DFT results

crystal, symmetry, system, method, remark, result
free-standing (010) slab of antipolar orthorhombic (Pbca) HfO2 with 6 cation layers, -, "Miller indices referred to a 10.0 × 5.2 × 5.0 Å cell, under +3% biaxial strain, clean surfaces", PBEsol on r2SCAN+rVV10 geometries, not checked against measurements; it may have no barrier to the lower form; only metastable, "surface formation energy (mean of both faces, relative to the equally strained crystal) 1.46 J/m²; formation energy from unstrained monoclinic (P21/c) bulk 522.4 meV per cation; absolute electrostatic potential energy difference between the vacuum regions on either side of the slab 0.00 eV"
α-quartz SiO2, P3221, "Sn on Si's site next to a vacancy of Si, net spin 0 μB at charge -2 and 1 μB at charge -3", HSE06, "the same atoms are lower as another defect; a lower electronic state was found; it has rearranged away from the named sites; one charge is never the lowest (negative U); an unsure charge correction; one vibration describes it poorly; such barriers missed their lab check, and real ones can be far lower", classical electron capture barrier at charge -2 from the configuration coordinate diagram 1.62 eV
diamond cubic Si, Fd-3m, "Sb on Si's site next to Se on Si's site, charge 0, spin 1/2, about C3v symmetry", r2SCAN on HSE06 geometries, probably depends on the cell's size, spin population summed over all Sb atoms 0.01 electrons; spin population summed over all Se atoms 0.02 electrons; spin population summed over all Si atoms 0.97 electrons
GaAs, -, "complex formed by an arsenic vacancy defect and zinc incorporated on the gallium sublattice, total magnetic moment 0 μB for q = 0 and 1 μB for q = -1, metastable configuration at q = 0", HSE06, one charge is never the lowest (negative U), (0/-) defect level above the top of the valence band 1.09 eV; (0/-) defect level below the bottom of the conduction band 0.26 eV
monoclinic ZrO2, P21/c, "Mg on Zr's site next to Ta on Zr's site, charge 0, spin 1/2, about C1 symmetry, nucleus: O with 2 Zr at 2.02 Å and 1 Mg at 2.12 Å, 2.73 Å from the atom with the most spin", r2SCAN on HSE06 geometries, this charge is never the stable one; in a test radical the isotropic part was over 25% off the all-electron value, isotropic ¹⁷O HFCC -9.51 MHz; ¹⁷O dipolar hyperfine coupling T (A∥ = a_iso + 2T) -9.08 MHz
alpha-Al2O3, -, "platinum interstitial, total spin moment of 1 μB in the +1 charge state and 0 μB in the 0 charge state", r2SCAN + one-dimensional multiphonon theory with HSE06 coupling, "one vibration describes it poorly; other routes probably dominate; such values missed their lab check badly, and real capture can be far faster", direct MPE electron capture cross section at 300 K (initial charge +1) 3.3e-23 cm²